trigonal ordered PbGe₀.₇₅Sn₀.₂₅ in P3m1 by BLYP -> DOS within ~0.2 eV of EF 0.360 states/eV per atom
MnP-type tungsten phosphide by DFT (r2SCAN) -> DOS within ~0.2 eV of EF 0.375 states/eV per atom
orthorhombic PtNi₃ in Pmmm, uniaxial strain ε = +1.6% along [010] by DFT (PBEsol) -> DOS within ~0.2 eV of EF 1.564 states/eV per atom, spin polarization near EF -71.77 %, largest local magnetic moment (spin contribution) 0.730 μ_B, strain energy per atom 1.330 meV per atom, uniaxial stress σ (positive in tension) 2.641 GPa
hexagonal MnFe₃ in P6̄m2 by WC -> DOS within ~0.2 eV of EF 1.149 states/eV per atom
TiSnTaSe₆, two-dimensional structure, lattice parameters set to TiSnTaS₆ values by DFT-LDA -> DOS within ~0.2 eV of EF 0.274 states/eV per atom
cubic FeNi in Pm3̄m by DFT (PBEsol) -> DOS within ~0.2 eV of EF 1.570 states/eV per atom, average vF 2.430 10⁵ m/s, spin polarization near EF -81.56 %, largest local magnetic moment (spin contribution) 2.742 μ_B [observed: Fe0.5Ni0.5 (alloy, Fm-3m): ordered moment = 2.54 μB (single crystal, for Fe, 300 K, disordered, neutron scattering)]
TaVRe in Imma, -1% uniaxial strain along [001] by DFT (PBEsol) -> DOS within ~0.2 eV of EF 0.862 states/eV per atom, strain energy per atom 0.792 meV per atom, uniaxial stress σ (positive in tension) -1.845 GPa
Sn2HfNbO6 in P4/mmm by RPBE -> DOS within ~0.2 eV of EF 0.346 states/eV per atom